According to rev-vdW-DF2, the CH3C(O)2CHC(CH3)O/Pt(111) adsorption system has a smallest bond length between O of the adsorbate and Pt of the surface of 2.00 Å, a smallest bond length between C of the adsorbate and Pt of the surface of 2.08 Å, a longest intra-adsorbate C-C bond length of 1.60 Å and a longest C–O bond in the adsorbed species of 1.40 Å.